Simulation summary

lanthanum scandate (LaScO3) (space group P3m1) by SevenNet-0 (machine-learned potential) → highest zone-centre vibration of the computed cell 697.8 cm⁻¹